DFT results

Formula	Symmetry	System	Theory	Remark	Result
Zn2TiGeO6	R3	-	HISS	-	longitudinal sound velocity vl (polycrystalline) 8.081 km/s; shear sound speed (polycrystalline) 4.376 km/s; θD from the mean sound velocity 683.0 K
Ca2LaGaN	P4/mmm	-	rev-vdW-DF2	-	N(E) within ~0.2 eV of EF 1.014 states/eV per atom
Ti5Mo	P4/mmm	-	DFT (PBEsol)	-	cell volume per atom 16.3 Å^3/atom
Ag2CdSiTe4	I-42m	-	DFT (r2SCAN)	-	wavenumber of the lowest-lying optical phonon at the Brillouin zone centre (negative if imaginary) 28.41 1/cm
Sn2GeSTe2	P3m1	-	DFT (r2SCAN)	-	unit cell dimension a 4.251 Å; cell length c 11.06 Å; D_calc 5.731 g/cc; mean nearest-neighbour distance 2.861 Å; shortest S–neighbor distance in the first coordination shell 2.748 Å; distance from S to its farthest first-shell neighbor 3.119 Å
Mg3Rh4Al	P4/mmm	-	DFT (PBEsol)	-	electron-phonon resistivity at 300 K 5.5 μΩ-cm
MgLaAg2Al	I-4m2	with the lattice vectors of MgLaCu2Al	PET-OMat-S (machine-learned potential)	-	wavenumber of the lowest-lying optical phonon at the Brillouin zone centre (negative if imaginary) 93.50 1/cm
Ba4Mn4Sn3Ge	I4mm	-	DFT (PBEsol)	not the ground state	bulk modulus B0 33 GPa
Y2NiGa	P4/mmm	-	rMS-RPBEl	-	cell volume per atom 21.2 Å^3/atom
WS2O	P6/mmm	-	PET-MAD-S 1.6 (machine-learned potential)	-	C44 36.51 GPa; maximum phonon frequency at Γ (simulation cell) 562.5 1/cm; Poisson's ratio from the Hill-averaged bulk and shear moduli 0.243; longitudinal sound velocity vl (polycrystalline) 6.314 km/s; shear sound speed (polycrystalline) 3.679 km/s; θD from the mean sound velocity 431.7 K
CoNiZn2	P4/mmm	-	DFT (r2SCAN)	-	cell volume per atom 11.4 Å^3/atom
Pd3Au	Cmmm	-	DFT (PBEsol)	-	cell volume per atom 15.1 Å^3/atom
BaGa2As2O7	R32	-	hybrid DFT (HSE06)	-	D_calc 4.282 g/cc; mean nearest-neighbour distance 1.858 Å; unit cell dimension a 5.359 Å; cell length c 25.19 Å; average distance from the Ba site to its 6 nearest neighbors 2.785 Å
KLiSe6At2	R3	-	PET-MAD-S 1.6 (machine-learned potential)	-	formation energy from the elements -0.32 eV/atom
Ga2Se2Te	I4_1md	-	B3PW91	-	calculated lowest direct band-gap energy E_dir 2.966 eV
Mo3Cu	Pm-3n	-	LDA (VWN)	-	N(E) within ~0.2 eV of EF 0.772 states/eV per atom
RaMgPH	P3m1	(0001) in-plane biaxial strain of +1%, no out-of-plane cell relaxation	hybrid DFT (HSE06)	-	calculated energy gap 2.65 eV
Ti4N3	Cmmm	-	hybrid DFT (HSE06)	-	calculated energy gap 0.00 eV
Ca6Al2C	C2/m	with the lattice vectors of Ca6Al2O	DFT (PBEsol)	-	N(E) within ~0.2 eV of EF 1.103 states/eV per atom
ordered HgPbAs0.5PSb0.5	C2	-	DFT (LDA)	-	cell volume per atom 28.9 Å^3/atom
MoMn3Ge2C2	P3m1	-	SevenNet-l3i5 (machine-learned potential)	-	formation energy from the elements -0.08 eV/atom
Gd3GaO	P-4m2	-	hybrid DFT (HSE06)	-	formation energy from the elements -1.37 eV/atom
Ga3AlAs3Bi	R3m	-	PET-MAD-S 1.6 (machine-learned potential)	without LO-TO splitting	top zone-centre optical mode 332 1/cm
Ag2TeI4	I4/m	+1.6% (100) biaxial strain	AM05	-	ΔE vs. the undeformed cell 0.660 meV atom⁻¹; average in-plane stress (σxx + σyy)/2 (tensile > 0) 0.174 GPa
Ba3Bi2	P-3m1	-	PET-OMat-S (machine-learned potential)	-	formation energy from the elements -0.88 eV/atom
Sn2ZrS3Te3	P3m1	-	r2SCAN+rVV10	without LO-TO splitting	top zone-centre optical mode 313 1/cm
InAl2P2Sb	I-4m2	-	DFT (r2SCAN)	-	unit cell dimension a 4.129 Å; cell length c 17.58 Å; D_calc 3.905 g/cc; mean nearest-neighbour distance 2.477 Å
ordered Ga0.8Al0.2P0.8Sb0.2	Imm2	-3% (001) biaxial strain	rSCAN	-	calculated energy gap 0.58 eV
Pd4Ag	R-3m	-	DFT (r2SCAN)	-	cell volume per atom 15.3 Å^3/atom
CoCu7	Fmmm	-	DFT (PBEsol)	-	formation energy from the elements 0.08 eV/atom
LiCu2PSe4	I-42m	-	DFT (PBEsol)	doubtful	hole effective mass (harmonic mean over directions) 0.511 m₀
CdSn2Se2Te	P3m1	-1.5% (0001) biaxial strain	HISS+SOC	-	calculated energy gap 0.00 eV